DFT results

We ran DFT-HSE06 on Al4InP2Sb3 [Imm2] and found that its computed band gap is 1.40 eV.

When an oxygen atom occupying a fluorine lattice site (O_F) (next to 1 Hf and 1 Li) in Li₂CaHfF₈ [#82] (1-in-32 replacement) is calculated with DFT-HSE06, the substitution energy is 3.91 eV.

We ran GFN1-xTB (tight binding) on neutral interstitial oxygen (Oᵢ) in SnSi₇C₂Ge₆ [#44] (32-atom supercell) and found that its density of states within about 0.4 eV of the Fermi level is 0.199 states/eV per atom.

We ran DFT-PBEsol on Ca2GeTe3 [Immm] and found that its volume is 29.6 Å³ per atom.